Computed values

According to r²SCAN, Y<sub>4</sub>Rh<sub>7</sub>As<sub>6</sub> in Im-3m, #229 has a calculated density of 8.67 g/cm^3, an energy relative to the most stable decomposition products of 8 meV per atom, an atomisation energy per atom of 5.32 eV/atom and a DOS at E<sub>F</sub> of 0.40 per eV per atom.

At the r²SCAN level, ReRh<sub>2</sub>Pt<sub>2</sub>(1 0 1) in C2/m, #12 shows a WF of 4.49 eV.

According to r²SCAN+rVV10, Ba<sub>3</sub>In<sub>2</sub>WO<sub>9</sub> in P-3m1, #164 has a calculated density of 7.50 g/cm^3, an energy relative to the most stable decomposition products of 8 meV per atom and an atomisation energy per atom of 5.75 eV/atom.

According to r²SCAN, Fe<sub>3</sub>NiP<sub>2</sub> in P-62m, #189 has a shear modulus of 98 GPa and an E-modulus of 249 GPa.

According to r²SCAN+U, hollandite RbCr<sub>4</sub>O<sub>8</sub> has an E<sub>f</sub> of -2.18 eV/atom.

At the derived from diffusion Monte Carlo on cohesion (with LDA's fixed nodes) and from the RPA on formation and cohesion (on r²SCAN's orbitals) level, Li2CaI4 in Cmmm shows a RPA underestimation of the cohesive energy of 0.20 eV/atom.

According to r²SCAN+rVV10, POBr<sub>3</sub>(1 1 0) in Pnma, #62 has a surface energy γ of 0.14 J m-2.

According to r²SCAN, Ta<sub>4</sub>MoFe(1 0 2) in P4/mmm, #123 has a surface energy γ of 2.96 J m-2.

According to r²SCAN+rVV10, ordered AgTe<sub>0.5</sub>S<sub>1.5</sub> in Cc, #9 has a theoretical E<sub>g</sub> of 1.29 eV.

At the r²SCAN+rVV10 level, NdMgAsO in P4/nmm, #129 shows an E<sub>f</sub> of -2.19 eV/atom.

At the AFQMC on cohesion (with the RPA's size correction) level, SrCaS2 in P4/mmm shows an atomisation energy per atom calculated with AFQMC of 4.818 eV/atom and a relative correlation contribution to the cohesive energy of 27 %.

At the an optimally tuned hybrid with spin-orbit coupling level, Mg2SnGeN4 in Pc shows a theoretical E<sub>g</sub> of 3.44 eV.

According to diffusion Monte Carlo on cohesion (with LDA's fixed nodes, against r²SCAN+rVV10), SrS2 in I4/mcm has a DMC correction to E<sub>coh</sub> of -0.21 eV/atom.

At the G0W0@r²SCAN level, LaCd<sub>3</sub>(CN<sub>2</sub>)<sub>2</sub>F<sub>5</sub> in Cm, #8 shows a theoretical smallest vertical QP gap minus fundamental QP gap (G₀W₀ without e–h interaction) of 0.03 eV.

According to HSE06, MnSc2O4 in Fd-3m has a theoretical smallest valence-to-conduction band separation at the same k-point of 4.48 eV, a calculated density of 4.03 g/cm^3 and an energy relative to the most stable decomposition products of 1 meV per atom.

According to r²SCAN, K<sub>2</sub>Cu<sub>5</sub>Te<sub>5</sub> in Cmcm, #63 has a calculated density of 5.53 g/cm^3, an energy relative to the most stable decomposition products of -3 meV per atom, an atomisation energy per atom of 3.15 eV/atom and a DOS at E<sub>F</sub> of 0.19 per eV per atom.

At the r²SCAN level, Ni<sub>4</sub>GeB(1 1 0) in C2/c, #15 (spin-restricted) shows a surface energy γ of 1.64 J m-2.

According to r²SCAN+U, AgCuFeO4 in C2/m has an E<sub>f</sub> of -0.79 eV/atom.

At the r²SCAN level, CaY<sub>2</sub>O<sub>2</sub> in I4/mmm, #139 shows an E<sub>f</sub> of -2.51 eV/atom.

According to derived from G0W0@HSE06, ordered AlSb<sub>0.5</sub>P<sub>0.5</sub> in I-42d, #122 has a ΔE<sub>g</sub> (G₀W₀ − HSE06) of 0.37 eV.

According to r²SCAN, V<sub>8</sub>MoCr<sub>2</sub> in C2/m, #12 has a calculated density of 6.94 g/cm^3, an energy relative to the most stable decomposition products of 37 meV per atom, an atomisation energy per atom of 4.55 eV/atom and a DOS at E<sub>F</sub> of 1.25 per eV per atom.

According to r²SCAN, the (110) surface of chalcopyrite CdGeP2 in I-42d has a VBM depth below vacuum of 5.60 eV.

At the r²SCAN+rVV10 level, alpha-TeO2 in P41212 shows a total magnetic moment per atom of 0.00 Bohr magnetons per atom.

According to r²SCAN, Li4WO5 in I4 has an E<sub>f</sub> of -2.37 eV/atom.

At the r²SCAN+rVV10 level, Bi<sub>6</sub>TeO<sub>12</sub> in R-3, #148 shows an E<sub>f</sub> of -1.34 eV/atom.

According to r²SCAN+rVV10, anti-Ruddlesden–Popper Ba<sub>4</sub>As<sub>2</sub>O has a bulk modulus B of 44 GPa.

According to r²SCAN, Sc<sub>2</sub>NbNi<sub>9</sub>(10-10) in P6<sub>3</sub>/mmc, #194 (spin-restricted) has a surface energy γ of 2.28 J m-2.

According to the RPA on formation and cohesion (on r²SCAN's orbitals), ordered Zr<sub>0.5</sub>Ti<sub>0.5</sub>W<sub>2</sub> in F-43m, #216 has an E<sub>coh</sub> (RPA) of 7.37 eV/atom.

At the r²SCAN level, MoAlGe in P3212 shows a total magnetic moment per atom of 0.00 Bohr magnetons per atom.

According to derived from G0W0@HSE06, Ba<sub>3</sub>Al<sub>3</sub>N<sub>5</sub> in P-1, #2 has a ΔE<sub>g</sub> (G₀W₀ − HSE06) of 0.57 eV.

At the HSE06 level, NdGa<sub>3</sub>(BO<sub>3</sub>)<sub>4</sub> in R32, #155 shows a HSE06 bulk modulus of 190 GPa, an elastic shear modulus μ at the HSE06 level of 64 GPa and a Young's modulus calculated with HSE06 of 173 GPa.

At the r²SCAN level, Au<sub>2</sub>ZrAl in Pmmn, #59 shows a calculated density of 11.78 g/cm^3, an energy relative to the most stable decomposition products of 40 meV per atom, an atomisation energy per atom of 4.61 eV/atom and a DOS at E<sub>F</sub> of 0.28 per eV per atom.